Computed values

tetragonal intermetallic IrPt4 (I4/m, no. 87)
functional: MACE-MPA-0 (machine-learned potential)
incompressibility: 271 GPa

monoclinic GaAl3PSbAs2 (Pm, no. 6)
functional: GGA-PBEsol
incompressibility: 68 GPa

trigonal PbGeC2 (P3m1, no. 156)
functional: GGA-PBE
incompressibility: 116 GPa

monoclinic CdMgHg2STe3 (Pm, no. 6)
functional: r2SCAN+D4
incompressibility: 44 GPa

hexagonal Sc3CuS3Te2 (P-62m, no. 189)
functional: MACE-MPA-0 (machine-learned potential)
incompressibility: 39 GPa

tetragonal ordered Si0.5Sn0.25Ge0.25 (P-4m2, no. 115)
functional: PET-OMat-S (machine-learned potential)
incompressibility: 62 GPa

face-centered cubic Au
functional: r²SCAN
incompressibility: 155 GPa
observed: bulk modulus = 167 GPa (fcc, commercial purity)

monoclinic Hf2TiVO8 (hafnium titanium vanadium oxide) (Cm, no. 8)
functional: SevenNet-0 (machine-learned potential)
incompressibility: 153 GPa

orthorhombic ordered WGe0.5Si1.5 (Amm2, no. 38)
functional: PET-MAD-S 1.6 (machine-learned potential)
incompressibility: 194 GPa

antiperovskite Sc3InC (Pm-3m)
functional: GGA-PBE
incompressibility: 98 GPa

orthorhombic Ag5PS4 (Cmc21, no. 36)
functional: SevenNet-0 (machine-learned potential)
incompressibility: 19 GPa

rhombohedral Pb4Sn4S4Te3Se (R3m, no. 160)
functional: PET-OMat-S (machine-learned potential)
incompressibility: 34 GPa

Pt (Fm-3m)
functional: SevenNet-l3i5 (machine-learned potential)
incompressibility: 248 GPa
observed: bulk modulus = 277 GPa (298 K)

cubic BaCaSn2O6 (barium calcium tin oxide) (Fm-3m, no. 225)
functional: GGA-PBE
incompressibility: 141 GPa

monoclinic ordered Mg0.5Cd0.5Cl2 (C2/m, no. 12)
functional: SevenNet-l3i5+D3(BJ) (machine-learned potential)
incompressibility: 21 GPa

monoclinic Cd2InSbS4Br2 (Cm, no. 8)
functional: PET-MAD-S 1.6 (machine-learned potential)
incompressibility: 28 GPa